Simulation summary

GaInO4Zn (P2/m, monoclinic), Al_Ga–N_O center, an ordered alloy by HSE06 => net spin moment (charge +2) 1 μB, net spin moment (charge 0) 1 μB, net spin moment (charge -1) 0 μB
4H-SiC (P63mc), F on C's site next to N on C's site by HSE06 => net spin moment (charge +2) 0 μB, net spin moment (charge 0) 0 μB, net spin moment (charge -1) 1 μB
monoclinic O2Zr (P21/c, monoclinic), Mg_Zr–Sr_Zr center by HSE06 (remark: the host may rearrange around Mg_Zr–Sr_Zr(-2)) => net spin moment (charge -2) 0 μB
α-quartz GeO2 (P3121), P on Ge's site next to a vacancy of Ge by HSE06 (remark: the host may rearrange around P_Ge–v_Ge(+1); P_Ge–v_Ge can rearrange into a lower defect) => net spin moment (charge +1) 2 μB